Computed values

At the ωB97M-V/SMD//B3LYP-D4 level, the transition state in the aqueous cleavage of the Ge-H bond of GeH(SiH3)2-H (a cluster model of SiGe) by HF2⁻ with NH4⁺ (3 further explicit waters, etchant at 1 mol/L, its parts already together, direct path with no adduct; at this point: Ge-F forms, Ge-H breaks and H transfer) shows a Ge-H WBO (bond to leaving group) of 0.40, an IAO charge on the central Ge atom of 0.34 e, an IAO charge on the leaving H of -0.23 e and a Ge-F WBO (bond being formed) of 0.30.